{"formula": "K3SiTe3", "sg": "C2/m, #12", "xc": "phonons at Γ and the response to a field (r2SCAN+rVV10)", "ε_s (AMSET input)": 7.9, "polar phonon effective energy ħω_eff [meV]": 16}
{"formula": "Cu2SiSe3", "sg": "Cc", "xc": "phonons at Γ and the response to a field (r2SCAN+rVV10)", "ε_s (AMSET input)": 12.1, "polar phonon effective energy ħω_eff [meV]": 34}
{"formula": "chalcopyrite copper gallium sulfide", "xc": "phonons at Γ and the response to a field (r2SCAN)", "ε_s (AMSET input)": 9.7, "polar phonon effective energy ħω_eff [meV]": 41}
{"formula": "InSbSe3", "sg": "P21/m", "xc": "phonons at Γ and the response to a field (r2SCAN+rVV10)", "ε_s (AMSET input)": 64.3, "polar phonon effective energy ħω_eff [meV]": 20}
{"formula": "Sb2AsS2", "sg": "C2/m, #12", "xc": "phonons at Γ and the response to a field (r2SCAN+rVV10)", "ε_s (AMSET input)": 87.0, "polar phonon effective energy ħω_eff [meV]": 21}
{"formula": "Ag3SbTe3", "sg": "R-3, #148", "case": "temperature: 300, carriers: holes, doping: 19", "xc": "phonons at Γ and the response to a field (r2SCAN+rVV10)", "ε_s (AMSET input)": 98.6, "polar phonon effective energy ħω_eff [meV]": 14}
{"formula": "SrNb8O14", "sg": "Pbam, #55", "xc": "phonons at Γ and the response to a field (r2SCAN)", "ε_s (AMSET input)": 43.3, "polar phonon effective energy ħω_eff [meV]": 46}
{"formula": "ordered KTe0.5Se1.5", "sg": "P21/c, #14", "xc": "phonons at Γ and the response to a field (r2SCAN+rVV10)", "ε_s (AMSET input)": 6.6, "polar phonon effective energy ħω_eff [meV]": 17}
{"formula": "Cu2CdO4", "sg": "I41/a", "xc": "phonons at Γ and the response to a field (r2SCAN+U)", "ε_s (AMSET input)": 13.4, "polar phonon effective energy ħω_eff [meV]": 33}
{"formula": "BeIn2O4", "sg": "Pnma, #62", "xc": "phonons at Γ and the response to a field (r2SCAN)", "ε_s (AMSET input)": 10.0, "polar phonon effective energy ħω_eff [meV]": 63}
{"formula": "cubic sodium selenoantimonate", "sg": "I-43m, #217", "xc": "phonons at Γ and the response to a field (r2SCAN+rVV10)", "ε_s (AMSET input)": 13.0, "polar phonon effective energy ħω_eff [meV]": 18}
{"formula": "hafnium diselenide", "sg": "P-3m1, #164", "case": "temperature: 600, bands: hse06, carriers: electrons, doping: 19", "xc": "phonons at Γ and the response to a field (r2SCAN+rVV10)", "ε_s (AMSET input)": 31.3, "polar phonon effective energy ħω_eff [meV]": 26}
{"formula": "Li2SrGeTe4", "sg": "I-42m, #121", "xc": "phonons at Γ and the response to a field (r2SCAN+rVV10)", "ε_s (AMSET input)": 11.2, "polar phonon effective energy ħω_eff [meV]": 20}
{"formula": "chalcopyrite silver gallium selenide", "case": "temperature: 600, bands: hse06, carriers: holes, doping: 19", "xc": "phonons at Γ and the response to a field (r2SCAN)", "ε_s (AMSET input)": 10.6, "polar phonon effective energy ħω_eff [meV]": 25}
{"formula": "SbPO4", "sg": "P21/m", "xc": "phonons at Γ and the response to a field (r2SCAN+rVV10)", "ε_s (AMSET input)": 16.3, "polar phonon effective energy ħω_eff [meV]": 58}
{"formula": "Cu2ZnSiSe2S2", "sg": "P1", "case": "temperature: 300, bands: hse06, carriers: holes, doping: 19", "xc": "phonons at Γ and the response to a field (r2SCAN)", "ε_s (AMSET input)": 9.7, "polar phonon effective energy ħω_eff [meV]": 34}
{"formula": "Sb2OSe2", "sg": "C2/m, #12", "xc": "phonons at Γ and the response to a field (r2SCAN+rVV10)", "ε_s (AMSET input)": 61.2, "polar phonon effective energy ħω_eff [meV]": 29}
{"formula": "MgSnP2", "sg": "I-42d", "xc": "phonons at Γ and the response to a field (r2SCAN+rVV10)", "ε_s (AMSET input)": 10.6, "polar phonon effective energy ħω_eff [meV]": 43}
{"formula": "CaHgO2", "sg": "R-3m, #166", "case": "temperature: 300, bands: hse06, carriers: electrons, doping: 19", "xc": "phonons at Γ and the response to a field (r2SCAN+rVV10)", "ε_s (AMSET input)": 7.2, "polar phonon effective energy ħω_eff [meV]": 55}
{"formula": "CaBi4O9", "sg": "P2/c, #13", "xc": "phonons at Γ and the response to a field (r2SCAN)", "ε_s (AMSET input)": 25.5, "polar phonon effective energy ħω_eff [meV]": 44}
{"formula": "Ga2Te2Se", "sg": "Cc, #9", "case": "temperature: 600, bands: hse06, carriers: electrons, doping: 19", "xc": "phonons at Γ and the response to a field (r2SCAN+rVV10)", "ε_s (AMSET input)": 11.6, "polar phonon effective energy ħω_eff [meV]": 19}
{"formula": "Ba3TaP3O", "sg": "Pnma, #62", "xc": "phonons at Γ and the response to a field (r2SCAN+rVV10)", "ε_s (AMSET input)": 13.5, "polar phonon effective energy ħω_eff [meV]": 25}
{"formula": "cristobalite-like germanium diselenide", "sg": "I-42d, #122", "xc": "phonons at Γ and the response to a field (r2SCAN+rVV10)", "ε_s (AMSET input)": 9.8, "polar phonon effective energy ħω_eff [meV]": 21}
{"formula": "ordered Mg0.25Hg0.25Zn0.5Se", "sg": "I-42m, #121", "xc": "phonons at Γ and the response to a field (r2SCAN+rVV10)", "ε_s (AMSET input)": 10.7, "polar phonon effective energy ħω_eff [meV]": 21}
{"formula": "Na3Sb", "sg": "P63/mmc", "xc": "phonons at Γ and the response to a field (r2SCAN+rVV10)", "ε_s (AMSET input)": 12.3, "polar phonon effective energy ħω_eff [meV]": 19}
{"formula": "Nb2Pd3Se8", "sg": "Pbam, #55", "xc": "phonons at Γ and the response to a field (r2SCAN)", "ε_s (AMSET input)": 15.1, "polar phonon effective energy ħω_eff [meV]": 17}
{"formula": "AgMg2InS4", "sg": "Cm", "xc": "phonons at Γ and the response to a field (r2SCAN)", "ε_s (AMSET input)": 8.2, "polar phonon effective energy ħω_eff [meV]": 33}
{"formula": "tin selenide", "sg": "Pnma, #62", "xc": "phonons at Γ and the response to a field (r2SCAN+rVV10)", "ε_s (AMSET input)": 30.5, "polar phonon effective energy ħω_eff [meV]": 22}
{"formula": "RbSn3As3", "sg": "Pnma, #62", "case": "temperature: 900, bands: hse06, carriers: holes, doping: 19", "xc": "phonons at Γ and the response to a field (r2SCAN+rVV10)", "ε_s (AMSET input)": 14.5, "polar phonon effective energy ħω_eff [meV]": 15}
{"formula": "ordered Mg0.75Hg0.25Te", "sg": "I-42m, #121", "case": "temperature: 600, bands: hse06, carriers: electrons, doping: 19", "xc": "phonons at Γ and the response to a field (r2SCAN+rVV10)", "ε_s (AMSET input)": 9.7, "polar phonon effective energy ħω_eff [meV]": 17}
{"formula": "AgCd2AlTe4", "sg": "I-42m", "xc": "phonons at Γ and the response to a field (r2SCAN+rVV10)", "ε_s (AMSET input)": 10.1, "polar phonon effective energy ħω_eff [meV]": 20}
{"formula": "BeSnP2", "sg": "I-42d", "case": "temperature: 300, bands: hse06, carriers: holes, doping: 19", "xc": "phonons at Γ and the response to a field (r2SCAN)", "ε_s (AMSET input)": 11.8, "polar phonon effective energy ħω_eff [meV]": 39}